Calculated properties

Si: the Si(001) surface with 1 B, 1 Cl and 4 H added, structure e9f254 by r2SCAN meta-GGA -> energy from the start -0.64 eV
HfO2: monoclinic HfO2 with 3 O added, in charge state −2, structure f79f4e by r2SCAN meta-GGA -> energy from the start -0.34 eV
Al2O3: α-Al2O3 with 1 Al, 1 F and 2 N added, and 3 O removed, in charge state +2, structure c69c0f by PBEsol -> energy from the start 0.09 eV
GaN: GaN with 2 N and 2 H added, in charge state +2, structure 105f0e by PBEsol -> energy from the start -0.10 eV
SiO2: α-quartz with 1 N and 3 O added, in charge state −1, structure bf0919 by r2SCAN meta-GGA -> energy from the start -2.03 eV
MgO supercell with 1 missing Mg and an extra 1 C, 1 O and 3 H (q = +1, structure 78941d) by r2SCAN meta-GGA -> energy from the start -0.61 eV